formula, symmetry, system, method, remark, result
Ni, Fm-3m, "in tension along [111], other stresses relaxed", PBEsol, past the first instability in PBEsol, interatomic distance for the most elongated Ni–Ni neighbor pair under 30% tensile strain 2.938 Å
wurtzite AlN co-doped with Mg (12.5% of cation sites) and W (4.17% of cation sites), -, "stress-free, one quasi-random Al40Mg6W2N48 cell, uniform polarization reversal through the layered hexagonal structure", HSE06 on r2SCAN+rVV10 geometries, -, calculated band gap (at the transition state) 1.9 eV
gaseous Hf(NHtBu)(OMe)3, -, name: (tert-butylamido)trimethoxohafnium, G0W0@ωB97X-D3(BJ)//ωB97X-D3(BJ), not checked against measurements, "electron binding energy of occupied level 7, numbered downward from the highest with degenerate levels taken together 12.0 eV; electron binding energy of occupied level 8, numbered downward from the highest with degenerate levels taken together 13.0 eV; electron binding energy of occupied level 9, numbered downward from the highest with degenerate levels taken together 13.0 eV; electron binding energy of occupied level 10, numbered downward from the highest with degenerate levels taken together 13.7 eV; electron binding energy of occupied level 11, numbered downward from the highest with degenerate levels taken together 14.0 eV; electron binding energy of occupied level 12, numbered downward from the highest with degenerate levels taken together 15.1 eV"
gas-phase reaction Ir(hfac)(CO)2 + HCl → IrH(hfac)Cl(CO)2, -, hfac: hexafluoroacetylacetonate, ωB97X-D3(BJ), -, activation entropy at 298 K and 1 bar relative to the separated reactants on the singlet surface -138.8 J/(mol K); ZPE(TS) − ΣZPE(isolated reactants) for the singlet path -0.2 kJ mol⁻¹
monoclinic HfO2, -, "Nb–H complex (Nb(Hf)–H(i)), net spin 0 μB at charge +2 and 1 μB at charge +1, in a metastable form at charge +1", r2SCAN, the pair isn't bound at some charges; this method missed its lab check, ε(+1/+2) − Ev 2.96 eV; Ec − ε(+1/+2) 1.63 eV
clean Co(0001), -, "C atom (bonded to H and 2 C, and to 2 Co of the surface) of intact adsorbed MgCp2, coverage 1.19 per nm²", r2SCAN+rVV10, "partly dissociated, with a bond stretched by over 18%; at best metastable, as a reacted form is lower", r(C-H) 1.12 Å; min. C-C bond distance 1.44 Å; largest bond length d(C–C) 1.45 Å; shortest C–Co bond length to the surface 2.27 Å; max. C-Co bond length (adsorbate-substrate) 2.37 Å; z − z(top heavy atom of the adsorbate-free surface) 2.0 Å
yttrium aluminum garnet (Y3Al5O12), -, vanadium replacing Y, r2SCAN, -, "unpaired-electron count n_unp at a net charge of +2 0.0; unpaired-electron count n_unp at a net charge of +1 1; unpaired-electron count n_unp at a net charge of 0 2; unpaired-electron count n_unp at a net charge of -1 3; V site-projected magnetic moment inside the PAW augmentation sphere, defect charge +1 1.10 μB; V site-projected magnetic moment inside the PAW augmentation sphere, defect charge 0 1.89 μB"
an extra Pt atom in amorphous Ti47N33O20, -, "relaxed from the largest voids, mean over sites", r2SCAN, this method missed its lab check; a learned potential made the glass; the glass settled further at some sites; a lower path may be missing; single hops understate the barrier to diffusion, lowest hopping barrier (single jump) 2.09 eV; saddle-point solution energy of the lowest-barrier hop vs. bulk Pt 2.55 eV
added fluorine atom in amorphous Ru37Ta37N26, -, "in one cell, at the highest saddle of the easiest endless path, with nearby atoms Ta 2.07, Ta 2.12, Ru 2.17 Å away, without zero-point energy", RPBE on rescaled r2SCAN geometries, not checked against measurements; for H in metallic glasses such barriers are mostly above the measured ones; a learned potential made the glass, Ea for permeation from F2(g) per atom 0.09 eV
amorphous In-Zn-O with In:Zn = 1:2, -, "In atom (neighbours O at 2.06, 2.10, 2.12, 2.18 and 2.23 Å; nearest metal Zn at 3.11 Å; 2.41 Å from the defect) at an O vacancy holding one H (charge 0; as H on metal; the missing O was bonded to 1 In and 3 Zn; nearest metals Zn at 2.0 Å, Zn at 2.3 Å, Zn at 2.3 Å, In at 2.4 Å and Zn at 2.7 Å)", HSE06 on r2SCAN geometries, not checked against measurements; a learned potential made the glass; it may ionize in a larger cell; this method's Ga and In couplings were 30 to 70% too small in two measured radicals; the isotropic part lacks core polarization; this form is never the stable one in HSE06, ¹¹⁵In hyperfine tensor average (Axx + Ayy + Azz)/3 42.9 MHz; ¹¹⁵In hyperfine coupling tensor principal component (smallest in magnitude) 37.6 MHz; middle eigenvalue of the In-115 hyperfine matrix (ordered by magnitude) 39.0 MHz; ¹¹⁵In HFCC (largest-magnitude principal component) 52.1 MHz
"amorphous mixed oxide of indium, gallium and zinc in the atomic proportions 2:1:3", -, "In atom (bonded to 5 O; 2.77 Å from the defect) at interstitial H (charge +1; as a hydroxyl; nearest metals In at 2.5 Å, In at 2.7 Å, In at 2.8 Å, Zn at 2.9 Å and Zn at 3.1 Å)", HSE06 on r2SCAN geometries, "such values missed their lab check, which had only other elements; a learned potential made the glass", ¹¹⁵In C_Q 253 MHz
an Al vacancy near the interface of Si3N4 on the polar faces of Al0.25Ga0.75N, -, "5.8 Å into the Al0.25Ga0.75N from interface 1, the metal face, (0001), of Al0.25Ga0.75N against Si3N4, at a site bonded to 4 N", HSE06, one site in one model; a broken-symmetry spin state; this method missed its lab check, "A_iso(14N) of the atom with the highest spin population, q = +1 15.1 MHz"